Calculated properties

Task: estimate the RPBE result for a single W adatom on the Ru(0001) surface alloy with 25 at.% Ni in the outermost layer (remark: not checked against measurements; the added element's arrangement is assumed).
Answer: ΔE_hop, easy direction 0.884 eV

Q: What does RPBE give for an isolated Cu adatom on Cu(111) with 0.25 ML of Ta substituted into the surface layer (remark: not checked against measurements; the added element's arrangement is assumed)?
A: The ΔE_hop, easy direction is 0.164 eV and the exchange-mechanism migration barrier of the adatom at the surface is 0.340 eV.